Calculated properties

HSE06 on r2SCAN geometries run on a-GaZnO (Ga:Zn = 2:1), O atom (bonded to 2 Ga and 1 Zn; 3.64 Å from the defect) at an O vacancy holding one H (charge +1; as H on metal; the missing O was bonded to 2 Ga and 1 Zn; nearest metals Ga at 1.8 Å, Zn at 2.1 Å, Ga at 2.7 Å, Ga at 3.6 Å and Ga at 3.6 Å) (remark: such values missed their lab check; a learned potential made the glass) finished: ¹⁷O quadrupole coupling C_Q (eQV_zz/h) = 6.28 MHz
r2SCAN meta-GGA run on amorphous In-Ga oxide (In:Ga = 2:1), O atom (bonded to 4 In at 2.16 to 2.31 Å), defect-free, quenched sample 3 (remark: such values missed their lab check; a learned potential made the glass) finished: ¹⁷O quadrupole coupling C_Q (eQV_zz/h) = -2.50 MHz, quadrupolar asymmetry parameter η_Q = 0.68
LAK on r2SCAN geometries run on a-InGaO (In:Ga = 1:2), O atom (bonded to 3 Ga; 2.38 Å from the defect) at an O vacancy holding two H (charge +2; as one H on metal and a hydroxyl; the missing O was bonded to 3 Ga; nearest metals Ga at 1.8 Å, Ga at 2.3 Å, Ga at 2.7 Å, Ga at 3.0 Å and Ga at 3.0 Å) (remark: such values missed their lab check; a learned potential made the glass) finished: ¹⁷O quadrupole coupling C_Q (eQV_zz/h) = 6.51 MHz
HSE06 on r2SCAN geometries run on a-InZnO (In:Zn = 5:1), O atom (neighbours In at 2.07 Å (which has 5 O), In at 2.15 Å (6 O), In at 2.18 Å (6 O); 2.62 Å from the defect) at an O vacancy holding one H (charge -1; as H on metal; the missing O was bonded to 4 In; nearest metals In at 1.7 Å, In at 2.4 Å, In at 2.4 Å, In at 2.8 Å and Zn at 3.4 Å) (remark: such values missed their lab check; a learned potential made the glass; metals trap two of the electrons, and in HSE06 such forms are almost never as stable as charge +1) finished: ¹⁷O quadrupole coupling C_Q (eQV_zz/h) = 2.27 MHz, quadrupolar asymmetry parameter η_Q = 0.79
HSE06 on r2SCAN geometries run on a-InGaO (In:Ga = 1:5), O atom (bonded to 3 Ga at 1.86 to 1.88 Å) (the 2nd highest in coupling of 3 such), pristine, quenched model 4 (remark: such values missed their lab check; a learned potential made the glass) finished: ¹⁷O quadrupole coupling C_Q (eQV_zz/h) = 6.42 MHz
r2SCAN meta-GGA run on a-InGaZnO (In:Ga:Zn = 2:3:1), O atom (bonded to 3 Ga; to 1 In and 3 Ga without the defect; 3.11 Å from the defect) at an O vacancy holding one H (charge -1; as H on metal; the missing O was bonded to 2 In, 1 Ga and 1 Zn; nearest metals In at 1.7 Å, Zn at 2.2 Å, Ga at 2.3 Å, In at 3.1 Å and Ga at 3.4 Å) (remark: such values missed their lab check; a learned potential made the glass; it may ionize in a larger cell; metals trap two of the electrons, and in HSE06 such forms are almost never as stable as charge +1) finished: ¹⁷O quadrupole coupling C_Q (eQV_zz/h) = 4.21 MHz, quadrupolar asymmetry parameter η_Q = 0.37
HSE06 on r2SCAN geometries run on a-InGaZnO (In:Ga:Zn = 1:4:1), O atom (bonded to 3 Ga at 1.86 to 1.96 Å), pristine, quenched model 5 (remark: such values missed their lab check; a learned potential made the glass) finished: ¹⁷O quadrupole coupling C_Q (eQV_zz/h) = 6.20 MHz
HSE06 on r2SCAN geometries run on amorphous In-Ga oxide (In:Ga = 3:1), O atom (bonded to 3 In and 1 Ga; 2.90 Å from the defect) at interstitial H (charge -1; as H on metal; nearest metals In at 1.8 Å, In at 2.0 Å, Ga at 2.9 Å, In at 3.1 Å and In at 3.3 Å) (remark: such values missed their lab check; a learned potential made the glass; usually not the lowest form at this charge) finished: ¹⁷O quadrupole coupling C_Q (eQV_zz/h) = 2.23 MHz
r2SCAN meta-GGA run on a-GaZnO (Ga:Zn = 5:1), O atom (bonded to 2 Ga and 1 Zn; 3.51 Å from the defect) at interstitial H (charge -1; as a hydroxyl; nearest metals Ga at 2.3 Å, Ga at 2.6 Å, Ga at 2.7 Å, Zn at 3.0 Å and Ga at 3.2 Å) (remark: such values missed their lab check; a learned potential made the glass; metals trap two of the electrons; includes a lasting rearrangement of the glass) finished: ¹⁷O quadrupole coupling C_Q (eQV_zz/h) = 4.37 MHz, quadrupolar asymmetry parameter η_Q = 0.32
r2SCAN meta-GGA run on glassy InGaZnO4, O atom (bonded to 2 Ga and 1 Zn; 3.20 Å from the defect) at an O vacancy (charge +2; the missing O was bonded to 1 In and 2 Zn; nearest metals Zn at 2.0 Å, In at 2.2 Å, Zn at 2.4 Å, Ga at 2.7 Å and Ga at 2.7 Å) (remark: such values missed their lab check; a learned potential made the glass) finished: ¹⁷O quadrupole coupling C_Q (eQV_zz/h) = 5.78 MHz, quadrupolar asymmetry parameter η_Q = 0.41
LAK on r2SCAN geometries run on amorphous In-Ga-Zn oxide (In:Ga:Zn = 2:1:2), O atom (bonded to 2 In and 1 Zn; 3.33 Å from the defect) at two interstitial H from a split H2 (charge 0; as one H on metal and a hydroxyl; the metals nearest to either H are Zn at 1.6 Å, In at 2.7 Å, In at 2.8 Å, Zn at 2.8 Å and In at 3.1 Å) (remark: such values missed their lab check; a learned potential made the glass) finished: ¹⁷O quadrupole coupling C_Q (eQV_zz/h) = 5.41 MHz
HSE06 on r2SCAN geometries run on a-InZnO (In:Zn = 1:2), O atom (bonded to 1 In and 3 Zn; 3.82 Å from the defect) at interstitial H (charge -1; as H on metal; nearest metals Zn at 1.8 Å, In at 2.0 Å, Zn at 2.8 Å, Zn at 3.0 Å and In at 3.0 Å) (remark: such values missed their lab check; a learned potential made the glass; usually not the lowest form at this charge) finished: ¹⁷O quadrupole coupling C_Q (eQV_zz/h) = 3.03 MHz
LAK on r2SCAN geometries run on amorphous In-Zn oxide (In:Zn = 2:1), O atom (bonded to 2 In and 1 Zn; 3.87 Å from the defect) at interstitial H (charge -1; as H on metal; nearest metals In at 1.8 Å, In at 2.0 Å, Zn at 2.9 Å, Zn at 3.1 Å and In at 3.4 Å) (remark: such values missed their lab check; a learned potential made the glass; usually not the lowest form at this charge) finished: ¹⁷O quadrupole coupling C_Q (eQV_zz/h) = 3.40 MHz
r2SCAN meta-GGA run on glassy Ga2O3, O atom (bonded to 3 Ga; 3.98 Å from the defect) at an O vacancy (charge +2; the missing O was bonded to 3 Ga; nearest metals Ga at 2.3 Å, Ga at 2.3 Å, Ga at 2.5 Å, Ga at 3.1 Å and Ga at 3.1 Å) (remark: such values missed their lab check; a learned potential made the glass) finished: ¹⁷O quadrupole coupling C_Q (eQV_zz/h) = 4.26 MHz, quadrupolar asymmetry parameter η_Q = 0.68
HSE06 on r2SCAN geometries run on a-InGaZnO (In:Ga:Zn = 2:1:3), O atom (of a hydroxyl; neighbours Zn at 2.01 Å (which has 5 O), Zn at 2.01 Å (4 O), Zn at 2.02 Å (4 O); H at 0.971 Å; 0.97 Å from the defect) at interstitial H (charge +1; as a hydroxyl; nearest metals Zn at 2.2 Å, Zn at 2.4 Å, Zn at 2.4 Å, Zn at 2.5 Å and Zn at 3.2 Å) (remark: such values missed their lab check; a learned potential made the glass; includes a lasting rearrangement of the glass) finished: ¹⁷O quadrupole coupling C_Q (eQV_zz/h) = -5.46 MHz, quadrupolar asymmetry parameter η_Q = 0.24
LAK on r2SCAN geometries run on amorphous In-Ga-Zn oxide (In:Ga:Zn = 5:1:6), O atom (bonded to 2 In and 2 Zn; 3.04 Å from the defect) at an O vacancy (charge +2; the missing O was bonded to 4 Zn; nearest metals Zn at 2.5 Å, Zn at 2.6 Å, Zn at 2.6 Å, Zn at 2.9 Å and Zn at 3.0 Å) (remark: such values missed their lab check; a learned potential made the glass) finished: ¹⁷O quadrupole coupling C_Q (eQV_zz/h) = -1.92 MHz
HSE06 on r2SCAN geometries run on a-GaZnO (Ga:Zn = 1:1), O atom (bonded to 2 Ga and 1 Zn; 4.00 Å from the defect) at interstitial H (charge -1; as a hydroxyl; nearest metals Zn at 2.3 Å, Zn at 2.4 Å, Ga at 2.6 Å, Zn at 2.9 Å and Ga at 2.9 Å) (remark: such values missed their lab check; a learned potential made the glass; metals trap two of the electrons; includes a lasting rearrangement of the glass) finished: ¹⁷O quadrupole coupling C_Q (eQV_zz/h) = 6.40 MHz
r2SCAN meta-GGA run on a-InGaZnO (In:Ga:Zn = 3:2:1), O atom (bonded to 1 In, 1 Ga and 2 Zn; 3.64 Å from the defect) at interstitial H (charge -1; as a hydroxyl; nearest metals Zn at 2.2 Å, Zn at 2.4 Å, Zn at 2.5 Å, In at 3.0 Å and In at 3.1 Å) (remark: such values missed their lab check; a learned potential made the glass; the structure isn't a minimum in HSE06; it may ionize in a larger cell; metals trap two of the electrons, and in HSE06 such forms are almost never as stable as charge +1) finished: ¹⁷O quadrupole coupling C_Q (eQV_zz/h) = -2.50 MHz, quadrupolar asymmetry parameter η_Q = 0.40
HSE06 on r2SCAN geometries run on a-InGaZnO (In:Ga:Zn = 1:3:2), O atom (bonded to 1 In and 3 Ga; to 1 In and 2 Ga without the defect; 3.54 Å from the defect) at an O vacancy holding two H (charge +2; as one H on metal and a hydroxyl; the missing O was bonded to 1 Ga and 3 Zn; nearest metals Zn at 1.8 Å, Zn at 1.9 Å, Ga at 2.2 Å, Zn at 2.9 Å and Ga at 3.3 Å) (remark: such values missed their lab check; a learned potential made the glass) finished: ¹⁷O quadrupole coupling C_Q (eQV_zz/h) = 1.83 MHz
HSE06 on r2SCAN geometries run on a-InGaZnO (In:Ga:Zn = 1:2:1), O atom (bonded to 2 In and 2 Ga at 1.91 to 2.38 Å), pristine, quenched model 5 (remark: such values missed their lab check; a learned potential made the glass) finished: ¹⁷O quadrupole coupling C_Q (eQV_zz/h) = 3.97 MHz
HSE06 on r2SCAN geometries run on a-GaZnO (Ga:Zn = 1:2), O atom (bonded to 4 Zn; 3.48 Å from the defect) at an O vacancy (charge +2; the missing O was bonded to 1 Ga and 3 Zn; nearest metals Ga at 2.1 Å, Zn at 2.3 Å, Zn at 2.4 Å, Zn at 2.5 Å and Zn at 3.2 Å) (remark: such values missed their lab check; a learned potential made the glass) finished: ¹⁷O quadrupole coupling C_Q (eQV_zz/h) = 4.25 MHz
r2SCAN meta-GGA run on a-InGaZnO (In:Ga:Zn = 4:1:1), O atom (bonded to 2 In and 1 Zn; 3.46 Å from the defect) at interstitial H (charge +1; as a hydroxyl; nearest metals Ga at 2.7 Å, In at 2.7 Å, In at 2.8 Å, In at 2.9 Å and In at 3.0 Å) (remark: such values missed their lab check; a learned potential made the glass; includes a lasting rearrangement of the glass) finished: ¹⁷O quadrupole coupling C_Q (eQV_zz/h) = 2.96 MHz, quadrupolar asymmetry parameter η_Q = 0.57
HSE06 on r2SCAN geometries run on a-GaZnO (Ga:Zn = 1:5), O atom (bonded to 1 Ga and 3 Zn; 3.11 Å from the defect) at an O vacancy holding one H (charge +1; as H on metal; the missing O was bonded to 1 Ga and 3 Zn; nearest metals Zn at 1.7 Å, Zn at 2.1 Å, Zn at 2.2 Å, Ga at 3.0 Å and Zn at 3.4 Å) (remark: such values missed their lab check; a learned potential made the glass) finished: ¹⁷O quadrupole coupling C_Q (eQV_zz/h) = 2.26 MHz
HSE06 on r2SCAN geometries run on amorphous In-Ga-Zn oxide (In:Ga:Zn = 3:1:1), O atom (bonded to 4 In; 2.95 Å from the defect) at an O vacancy (charge +2; the missing O was bonded to 2 In, 1 Ga and 1 Zn; nearest metals Zn at 2.3 Å, In at 2.5 Å, In at 2.7 Å, Ga at 2.9 Å and In at 3.1 Å) (remark: such values missed their lab check; a learned potential made the glass) finished: ¹⁷O quadrupole coupling C_Q (eQV_zz/h) = 1.86 MHz